Computed values

TiPd5Sb in P4/mmm was studied in DFT-r2SCAN, where its density of states within about 0.4 eV of the Fermi level equals 0.609 states/eV per atom.
the Nb<sub>2</sub>Ru<sub>5</sub>Ta (100) surface in #55 (d<sub>slab</sub> = 10.8 Å) was studied in DFT-r2SCAN, where its density of states within about 0.2 eV of the Fermi level equals 0.640 states/eV per atom.
Within PBEsol+DMFT, CoFe<sub>6</sub>Ge in #166 is found to have a largest lasting moment of a d shell in the paramagnet of 2.231 μB and a largest instantaneous moment of a d shell of 2.555 μB.
A neutral vacant chromium site in CrMnSi<sub>2</sub>Y in #119 (25-site supercell) was studied in DFT-HSE06, where its density of states within about 0.4 eV of the Fermi level equals 0.267 states/eV per atom, its spin polarisation near the Fermi level equals 0.01 %, its net spin moment of the cell equals 4.433 μB and its largest spin moment on one atom equals 3.898 μB.
the Be<sub>2</sub>MgS<sub>3</sub> (010) surface in #9 (d<sub>slab</sub> = 16.4 Å) was studied in DFT-PBEsol, where its calculated band gap equals 3.06 eV.
Within DFT-r2SCAN, indium substituting for tin in AgBiSn<sub>2</sub> in #11 (1 of 12 replaced) is found to have a substitution energy of -0.19 eV.
Within PET-OMat-S (machine-learned potential), a neutral vacant carbon site (next to 2 Hf, 1 Nb and 3 Ta) in C<sub>7</sub>HfNb<sub>2</sub>Ta<sub>4</sub> in #12 (pure-element reservoirs, 28-atom supercell) is found to have a defect formation energy of 0.52 eV.
A neutral oxygen interstitial in Ca<sub>6</sub>NbO<sub>8</sub> in #225 (pure-element reservoirs, 30-atom supercell) was studied in DFT-r2SCAN, where its defect formation energy equals -2.97 eV.
the GaIrTiZn (110) surface in #216 (d<sub>slab</sub> = 12.9 Å) was studied in DFT-r2SCAN, where its work function equals 4.52 eV.
Within DFT-HSE06, Fe substituting for Mo (next to 2 S and 4 Se) in a sheet of NbMo3S4Se4 (16.7% Fe) (remark: doubtful: the average over energy may be far from the value at the Fermi level itself, and can even change the other way) is found to have a density of states within about 0.4 eV of the Fermi level of 0.088 states/eV per atom.
Within revTPSS, the (110) surface of pyrite-type MgTe2 in Pa-3 (7.4 Å film) is found to have an ionization energy of 4.85 eV.
Bismuth substituting for germanium in dinickel germanide in #194 (1 of 12 replaced) was studied in DFT-r2SCAN, where its lattice constant a equals 4.016 Å, its lattice constant c equals 5.074 Å, its mean distance from the doped site to its 11 nearest neighbours equals 2.630 Å and its change in volume per atom equals 2.641 %.